First-principles data

According to HSE, ordered CuCoCl3I0.5Br0.5 (P1) has a largest on-site spin moment of 2.608 μB.
According to r2SCAN+rVV10+SOC, a neutral Zr-on-Pd antisite (site 1 of 4) in YZr2Pd9 (P4/mmm) (24-atom cell) has an average DOS within approximately ±0.4 eV of the Fermi level of 0.407 states/eV per atom.
According to r²SCAN, a Ni atom occupying a Fe lattice site (Ni_Fe) in D019 Fe3Ga (1 in 18) has a substitutional energy of -0.27 eV.
At the r2SCAN-L level, the (11-20) surface of GeO6SiSn (P312) (7.2 Å film) (remark: doubtful: it includes the strain energy of another functional's geometry) shows a surface energy σ of 1.53 J/m².
According to HSE, a (010) film of Al2BAs3 (about 11 Å thick (on the ordered crystal's own axes)) has a valence band maximum below the vacuum level of 5.05 eV.
According to r2SCAN+rVV10, a Sr atom occupying an In lattice site (Sr_In) (site 2 of 2) in epsilon-indium monoselenide (1 in 16) has a cell spin magnetic moment of 1 μB and a largest on-site spin moment of 0.156 μB.
At the r2SCAN50 level, KLiTa2O6 (R3) shows a volume of 12.0 Å³ per atom.
According to HSE, ZrTaCoSi2 (I-4m2) has a net magnetization of 0.44 μB per atom.
At the r²SCAN level, a neutral Zr vacancy (V_Zr) (14-fold site) in Ga2NiZr6 (P-62m) (27-atom cell, from the pure elements) shows a defect formation enthalpy ΔHf of 2.88 eV.
According to HSE, a neutral Ge-on-Pd antisite (site 2 of 3) in Sr2Pd4Ge3Si (P-4m2) (30-atom cell, from the pure elements) (remark: doubtful: it includes the strain energy of another functional's geometry) has a defect formation enthalpy ΔHf of 0.76 eV.
According to r2SCAN+rVV10, a neutral native S interstitial (S_i) in cobalt(II) fluorosulfate (P-3) (33-atom cell) has a largest atomic shift in the host crystal of 1.755 Å.
According to MACE-MPA-0 (machine-learned potential), Al2Pt22Rh3 (P1) (close pair) has a defect–defect interaction energy (negative if attractive) of 0.128 eV.